DFT results

When an In atom (with a share of the trapped electrons; neighbours O at 2.11, 2.11, 2.17 and 2.22 Å; nearest metal In at 3.11 Å; 1.99 Å from the defect) at an O vacancy (charge 0; the missing O was bonded to 4 In; nearest metals In at 2.0 Å, In at 2.0 Å, In at 2.4 Å, In at 2.7 Å and In at 4.0 Å) in In2O3 in the amorphous phase is calculated with HSE06 ΔSCF on r2SCAN geometries (remark: not checked against measurements; a learned potential made the glass; it may ionize in a larger cell), the core-level In 3d binding-energy shift (relative to its element's mean in the defect-free film) is -0.49 eV.